A surface Ti atom (bonded to 6 O; 1.5 Å below the adsorbate-free surface's top heavy atom) beside intact adsorbed MoO2Cl2 on (001)-oriented anatase TiO2 after surface hydroxylation (4.7 × 10¹⁴ terminal OH groups/cm²) (adsorbate coverage of 0.78 per nm²) was studied in PBEsol ΔSCF on r2SCAN+rVV10 geometries (remark: its lab check passed, but had no case like this; the real surface's full reconstruction is left out; its calibration, in a metal, may not carry over; less sure for a transition metal in a compound), where its Ti 2p3/2 binding energy (referenced to the vacuum level of the adsorbate-free surface, calibrated to one measured line) equals 462.90 eV.
Within PBEsol ΔSCF on r2SCAN+rVV10 geometries, a surface Ti atom (bonded to 5 N, and to C of the adsorbate; 0.1 Å above the adsorbate-free surface's top heavy atom; one of 2 alike) beside the adsorbed product of the step InMe2* → InMe* + Me* (earlier: InMe3 dissociates at its bond to Me) on clean TiN(100) surface (adsorbate coverage of 0.86 per nm²) (remark: its lab check passed, but had no case like this; the program warned about the relaxation's electronic state; its calibration, in a metal, may not carry over; the product may have lower forms) is found to have a Ti 2p3/2 BE (vs. EF, one-point calibration to experiment) of 455.05 eV.